First-principles data

PBE+D3(BJ) run on CdCl2-type Cl2Ni, under biaxial strain of -3% in the (0001) plane finished: magnetization M = 0.67 μ_B/atom
PBE+U run on K2FeNb5O15 (space group Cmmm) finished: magnetization M = 0.22 μ_B/atom
BLYP run on tetragonal Mn-Fe-Co compound MnFeCo (space group I4mm), uniaxial [110] strain of -2% (remark: doubtful) finished: magnetization M = 0.48 μ_B/atom
GGA-PBE run on rhombohedral FeLaO6Sb2 (space group R3), at a pressure of 5 GPa finished: magnetization M = 0.50 μ_B/atom
r²SCAN run on Fe3TeO6 (space group R3), +1.5% uniaxial strain along [0001] finished: magnetization M = 0.42 μ_B/atom
WC run on GdCoNi4 (space group Cmmm), +1.5% uniaxial strain along [100], other dimensions held finished: magnetization M = 1.62 μ_B/atom
LDA run on rock-salt EuO, uniaxial [111] strain of -0.5% finished: magnetization M = 3.45 μ_B/atom; vs experiment: unstrained EuO (cubic, Fm-3m): saturation moment per atom = 3.5 μB
r²SCAN run on orthorhombic CoOSrTe (space group Cmcm) finished: magnetization M = 0.18 μ_B/atom
GGA-PBEsol run on NiO (nickel oxide), 2D slab, constrained to the SnO lattice (remark: doubtful) finished: magnetization M = 0.35 μ_B/atom
MS2 run on orthorhombic FeSe2 (iron selenide) (space group Pnnm), constrained to the FeTe2 lattice finished: magnetization M = 0.63 μ_B/atom
r²SCAN run on YCoTeO6 (space group P-31c) finished: magnetization M = 0.00 μ_B/atom
PBE+U run on monoclinic Zn2Cr3FeO8 (zinc chromium iron oxide) (space group C2/m) finished: magnetization M = 0.14 μ_B/atom